Computed values

| Formula | Space group | Case | Theory | Remark | Result | observed |
|---|---|---|---|---|---|---|
| Hg2 In3 Na3 Te8 | P-4 | - | MACE-MPA-0 (machine-learned potential) | - | lowest Γ-point phonon frequency excluding acoustic modes (imaginary reported as negative) 20.19 cm^-1 | - |
| Ca1 Ge1 N1 | P4/nmm | +3% axial strain in the [001] direction | r2SCAN meta-GGA | - | lowest Γ-point phonon frequency excluding acoustic modes (imaginary reported as negative) 124.9 cm^-1 | - |
| Ge3Sn6C | R3m | at 3 GPa | PET-OMAD-S (machine-learned potential) | - | lowest Γ-point phonon frequency excluding acoustic modes (imaginary reported as negative) 21.83 cm^-1 | - |
| In3GaAsPSb2 | Cm | -1.5% biaxial strain in the (001) plane | PET-OMAD-S (machine-learned potential) | - | lowest Γ-point phonon frequency excluding acoustic modes (imaginary reported as negative) 32.11 cm^-1 | - |
| 1T-tin(IV) selenide | P-3m1 | - | DFT-LDA | - | lowest Γ-point phonon frequency excluding acoustic modes (imaginary reported as negative) 128.8 cm^-1 | - |
| B2 Fe1 Ni3 | Fmm2 | - | PET-OMat-S (machine-learned potential) | not the ground state | lowest Γ-point phonon frequency excluding acoustic modes (imaginary reported as negative) 99.21 cm^-1 | - |
| AlIn3P4 | P-43m | -1% uniaxial strain along [111] | DFT (PBEsol) | - | lowest Γ-point phonon frequency excluding acoustic modes (imaginary reported as negative) 63.32 cm^-1 | - |
| ZnSiAs2 (zinc silicon diarsenide) | R3m | - | HSE12 | - | lowest Γ-point phonon frequency excluding acoustic modes (imaginary reported as negative) 67.75 cm^-1 | - |
| Br6 Cs1 Mg1 Sb1 | P312 | - | HSE06 hybrid DFT | - | lowest Γ-point phonon frequency excluding acoustic modes (imaginary reported as negative) 26.98 cm^-1 | - |
| Hf2 Ta1 W3 | P4/mmm | - | r2SCAN meta-GGA | - | lowest Γ-point phonon frequency excluding acoustic modes (imaginary reported as negative) 56.03 cm^-1 | - |
| K3H2F | Immm | at 3 GPa | r2SCAN meta-GGA | - | lowest Γ-point phonon frequency excluding acoustic modes (imaginary reported as negative) 108.1 cm^-1; ⟨ε∞⟩ 2.417; polarization-averaged long-wavelength refractive index 1.555 | - |
| LiC2HO2 | P-1 | +3% axial strain in the [100] direction | DFT (PBEsol) | - | lowest Γ-point phonon frequency excluding acoustic modes (imaginary reported as negative) 102.5 cm^-1; ⟨ε∞⟩ 2.752; polarization-averaged long-wavelength refractive index 1.659 | - |
| matlockite-type BaFCl | P4/nmm | +1.2% shear strain between [001] and [110] | r2SCAN meta-GGA | - | lowest Γ-point phonon frequency excluding acoustic modes (imaginary reported as negative) 81.83 cm^-1; ⟨ε∞⟩ 2.815; polarization-averaged long-wavelength refractive index 1.678 | unstrained BaFCl (tetragonal, P4/nmm): refractive index = 1.64 (single value) |
| In4 N2 P1 Sb1 | Pm | - | HSE06 hybrid DFT | - | lowest Γ-point phonon frequency excluding acoustic modes (imaginary reported as negative) 48.16 cm^-1 | - |
| FeGe2 (iron digermanide) | I4/mcm | -2.4% [001] uniaxial strain, lateral dimensions fixed | PET-OMat-S (machine-learned potential) | - | lowest Γ-point phonon frequency excluding acoustic modes (imaginary reported as negative) 140.9 cm^-1 | - |
| Ca2 Hg1 Pb1 | Fm-3m | - | HSE06 hybrid DFT | - | lowest Γ-point phonon frequency excluding acoustic modes (imaginary reported as negative) 45.79 cm^-1 | - |
| As4 In5 P1 | I-4m2 | (001)-plane biaxial strain: -1.2% | SevenNet-l3i5+D3(BJ) (machine-learned potential) | - | lowest Γ-point phonon frequency excluding acoustic modes (imaginary reported as negative) 39.09 cm^-1 | - |
| FrAu2CuSe2 | C2/m | on the lattice of FrAu2CuS2 | r2SCAN meta-GGA | - | lowest Γ-point phonon frequency excluding acoustic modes (imaginary reported as negative) 39.80 cm^-1; ⟨ε∞⟩ 5.706; polarization-averaged long-wavelength refractive index 2.389 | - |
| V2Al | I4/mmm | - | HSE06 hybrid DFT | - | lowest Γ-point phonon frequency excluding acoustic modes (imaginary reported as negative) 284.2 cm^-1 | - |
| Ga4 In2 N3 Sb3 | P3m1 | - | r2SCAN meta-GGA | - | lowest Γ-point phonon frequency excluding acoustic modes (imaginary reported as negative) 27.02 cm^-1 | - |
| Bi2 Se2 Sn1 Te2 | R3m | - | GFN1-xTB (tight binding) | - | lowest Γ-point phonon frequency excluding acoustic modes (imaginary reported as negative) 29.91 cm^-1 | - |
| Ta5W | P4/mmm | - | DFT (PBEsol) | - | lowest Γ-point phonon frequency excluding acoustic modes (imaginary reported as negative) 54.90 cm^-1 | - |
| Cl2 La2 O1 S3 Sn2 | Pm | - | DFT (PBEsol) | - | lowest Γ-point phonon frequency excluding acoustic modes (imaginary reported as negative) 33.54 cm^-1; ⟨ε∞⟩ 5.432; polarization-averaged long-wavelength refractive index 2.331 | - |
| B1 In3 N7 Sc3 | R3m | - | MACE-MPA-0 (machine-learned potential) | - | lowest Γ-point phonon frequency excluding acoustic modes (imaginary reported as negative) -631.4 cm^-1 | - |